praseodymium diphosphide (PrP₂) [P2₁/c] by r2SCAN → average Bader volume of Pr 20.0 Å3, average Bader volume of P 23.3 Å3
MgAl2O4 [R3m] by r2SCAN → average Bader volume of Mg 4.8 Å3, average Bader volume of Al 3.3 Å3, average Bader volume of O 13.6 Å3